Calculated properties

Calculations on a H interstitial in trigonal CsNO2 (P3_121, #152) with HSE06 hybrid DFT yield a (0/+) level relative to the valence band maximum of 2.24 eV, a (0/+) level's depth below the conduction band minimum of 2.05 eV, a (-/0) level relative to the valence band maximum of 3.73 eV and a (-/0) level's depth below the conduction band minimum of 0.57 eV.